We ran GGA-PBEsol on a (100)-oriented film of MgPtIn (film thickness ~14 Å) and found that its density of states within about 0.2 eV of the Fermi level is 0.278 states/eV per atom.
We ran r²SCAN on Zn substituting for Al (next to 9 Al and 3 Cu) in Ag3Cu2Al3 (R3m) (1 in 12) and found that its substitution energy is 0.2 eV.
We ran r²SCAN on BaReF$_6$ (No. 166) and found that its net moment is 0.4 μB/atom.
When BaLaSi$_2$ (No. 11) is calculated with HSE, the density of states within about 0.4 eV of the Fermi level is 0.555 states/eV per atom.
We ran MACE-MPA-0 (machine-learned potential) on PdPt2Al (P4/mmm) and found that its shear modulus (Hill average) is 75.27 GPa, its Young's modulus (Hill average) is 200.4 GPa, its energy of mixing from Pt3Al and Pd3Al in the Pm-3m structure is -7.126 meV/atom, its Poisson's ratio (Hill average) is 0.331, its longitudinal speed of sound in a polycrystal is 4.545 km/s and its transverse speed of sound in a polycrystal is 2.284 km/s.
We ran PET-OMat-S (machine-learned potential) on K2CeAg2S4 (potassium cerium silver sulfide) (C2/m) and found that its elastic Debye temperature is 229.1 K.
When the (11-20) surface of LiSrZnF6 (P312) (10.3 Å film) is calculated with HSE, the density of states within about 0.2 eV of the Fermi level is 0.590 states/eV per atom.
We ran HSE on the Hf$_4$C$_2$AsTe(11$\bar{2}$0) surface (No. 187) (5.1 Å thick layer) and found that its work function is 3.8 eV.